First-principles data

According to r2SCAN with the coupling to phonons, Y4Se3S (space group I4/mmm, tetragonal) (spin-orbit: if heavy) has a r2SCAN electronic specific heat coefficient γ, including any spin-orbit correction of 18.58 mJ/(mol K²).